Computed values

ThTa2O7 (C2/m)
functional: DFT (r2SCAN)
hole mass (along c): 0.91 m_e
hole mass (normal to the bc plane): 1.7 m_e
hole mass (along b): 6.5 m_e

TiTaPdPt (P4mm, No. 99)
functional: DFT (r2SCAN)
unscreened plasma energy of free electrons: 4.30 eV
least unscreened plasma energy over polarisations: 3.40 eV
lowest plasmon: 12.65 eV
plasmonic quality −ε1/ε2 at 633 nm: 0.04
sunlight absorbed by an opaque piece: 41 %
daylight through a 10 nm film: 19 %

C30H30Dy2N2O16 (P-1, No. 2)
functional: hybrid DFT (HSE06)
remark: 4f levels left out
calculated band gap: 4.4 eV

Mg(ClO4)2·4H2O (C2/m, No. 12)
functional: r2SCAN+rVV10
electron mass (along b): 0.52 m_e
electron mass (normal to the ab plane): 0.60 m_e
electron mass (along a): 0.62 m_e

Ba2NF (R3m, No. 160)
functional: DFT (r2SCAN)
mean Bader basin volume (Ba): 26.9 Å³
mean Bader basin volume (N): 19.2 Å³
mean Bader basin volume (F): 18.0 Å³

Gd3YO6 (R-3)
functional: DFT (r2SCAN)
bulk modulus: 142 GPa

CdBeTe2 (Cm, No. 8)
functional: r2SCAN+rVV10
mean Bader charge (Cd): 0.58 e
mean Bader charge (Be): 1.55 e
mean Bader charge (Te): -1.07 e

Ga2ZrBr6 (P21/c)
functional: r2SCAN+rVV10
calculated least direct gap: 2.29 eV